DFT results

Compound, Symmetry, Method, Result
CoGeF6, R-3, r2SCAN+U, largest spin moment within a sphere 2.67 μB
HfZrFe₂, Fm-3m, r2SCAN meta-GGA, largest spin moment within a sphere 1.25 μB
CmFePO, P4/nmm, r2SCAN meta-GGA, largest spin moment within a sphere 6.29 μB
MgCoSb, R-3m, r2SCAN meta-GGA, largest spin moment within a sphere 1.12 μB
Sc₄Pt, I4/m, r2SCAN meta-GGA, largest spin moment within a sphere 0.20 μB
BaMn3As3, P63/m, r2SCAN meta-GGA, largest spin moment within a sphere 3.43 μB
Tl₃Mg₂CoF₉, P-3m1, r2SCAN+U, largest spin moment within a sphere 2.68 μB
Fr₃Ni₂F₇, I4/mmm, r2SCAN+U, largest spin moment within a sphere 1.73 μB
RbMn(SO₄)₂, C2/m, r2SCAN+U, largest spin moment within a sphere 3.45 μB
Cr3Pd12In, P4/mmm, r2SCAN meta-GGA, largest spin moment within a sphere 3.45 μB
ScMnRh₆, P4/mmm, r2SCAN meta-GGA, largest spin moment within a sphere 3.76 μB
La₃FeGa₅, P-62m, r2SCAN meta-GGA, largest spin moment within a sphere 2.75 μB
Ti₄Nb₃Pd, Pmmm, r2SCAN meta-GGA, largest spin moment within a sphere 0.73 μB
CaLaCo₂Ge₄, Amm2, r2SCAN meta-GGA, largest spin moment within a sphere 0.90 μB
HfZrCo, Ima2, r2SCAN meta-GGA, largest spin moment within a sphere 0.80 μB; best other order less best altermagnet -22 meV per magnetic atom
La₃FeAl₃Si₂, P-62m, r2SCAN meta-GGA, largest spin moment within a sphere 2.50 μB
Cr2P2O7, C2/m, r2SCAN+U, largest spin moment within a sphere 3.12 μB
Sr₂NiPdO₅, Cmc2₁, r2SCAN+U, largest spin moment within a sphere 1.60 μB; best other order less best altermagnet -14 meV per magnetic atom
Sr₂ScAs₂, Ibam, r2SCAN+rVV10, largest spin moment within a sphere 0.47 μB
Ca₃Cd₃CoO₈, R-3m, r2SCAN+U, largest spin moment within a sphere 1.17 μB
Mn(OH)Cl, Pnma, r2SCAN+U+rVV10, largest spin moment within a sphere 4.20 μB; best other order less best altermagnet -2.2 meV per magnetic atom
Ag₂PdCr₂O₆, C2/m, r2SCAN+U, largest spin moment within a sphere 2.39 μB
BaCoGe, P4/nmm, r2SCAN+rVV10, largest spin moment within a sphere 1.44 μB
CaCuF₄, Cmc2₁, r2SCAN+U, largest spin moment within a sphere 0.80 μB; best other order less best altermagnet -17 meV per magnetic atom